compound; symmetry; case; experiment; theory; remark; result
ordered Sn₀.₂Si₀.₈; I-4m2, tetragonal; -; -; HSE06; -; calculated min. direct gap 0.841 eV
indium digermanate (In₂Ge₂O₇); Fd-3m, cubic; -; In2Ge2O7 (C2/m): band gap = 4.43 eV; GLLB-SC; -; calculated min. direct gap 3.441 eV
C₁₈H₄F₄N₄S₄; P-1, triclinic; pressurized to 2 GPa; -; mTASK; -; calculated min. direct gap 1.909 eV
TiPt₂Se₆; C2/m, monoclinic; using the ZrPt₂Se₆ cell parameters; -; HSE06; -; calculated min. direct gap 0.899 eV
BaAl₂PbO₆; R-3, rhombohedral; -; -; HSE06; -; "calculated min. direct gap 4.556 eV; hole conductivity effective mass (directional harmonic mean) 1.508 mₑ"
C2H9N4O4As; Cc; on the lattice of C2H9N4O4P; -; rVV10; -; calculated min. direct gap 4.465 eV
Cs₂RbAsF₆; Fm-3m, cubic; -; -; N12-SX; -; calculated min. direct gap 5.999 eV
C7H6ClNO2; P-1; at 1.5 GPa; -; r2SCAN+D3(BJ); doubtful: the cell isn't fully relaxed; calculated min. direct gap 3.675 eV
C₁₄H₁₄N₄O₄; P-1, triclinic; -; -; HSE06+D3; -; calculated min. direct gap 3.196 eV
CsScTe₂; Ama2, orthorhombic; -; -; HSE06; -; calculated min. direct gap 2.474 eV
C10H7Br2NO3S; P-1; -; -; HSE06+D3; -; calculated min. direct gap 3.798 eV
C14H24Ge2; C2/m; at 2 GPa; -; mBJ; -; calculated min. direct gap 5.065 eV